DFT results

ωB97M-V//ωB97X-D3(BJ) gives the gas-phase abstraction Ir(cod)Cp + OH → Ir(cyclo[CH2CH2CHCHCH2CHCHCH])Cp + H2O (cod: 1,5-cyclooctadiene) (remark: this method missed its lab check on transition metals' reaction enthalpies) a reaction enthalpy at 298 K of -105.2 kJ/mol, a Gibbs energy of reaction at 100 °C and 1 bar of -111.7 kJ/mol, a Gibbs energy of reaction at 200 °C and 1 bar of -113.6 kJ/mol, a Gibbs energy of reaction at 300 °C and 1 bar of -115.6 kJ/mol and a Gibbs energy of reaction at 400 °C and 1 bar of -117.7 kJ/mol. r2SCAN+rVV10 predicts that one Cl2 molecule in non-crystalline GeSe₂ (at one cell's lowest site, centred 3.14 Å from the nearest atom of the undisturbed glass, closest contact Cl to Se 2.93 Å, at rest) (remark: a learned potential made the glass; for the intact gas, which may also react with the glass) has a harmonic wavenumber of the guest with the glass held still (highest mode) of 310 cm-1, a harmonic wavenumber of the guest with the glass held still (2nd highest mode) of 160 cm-1, a harmonic wavenumber of the guest with the glass held still (3rd highest mode) of 150 cm-1, a harmonic wavenumber of the guest with the glass held still (4th highest mode) of 90 cm-1, a harmonic wavenumber of the guest with the glass held still (5th highest mode) of 80 cm-1 and a harmonic wavenumber of the guest with the glass held still (6th highest mode) of 60 cm-1.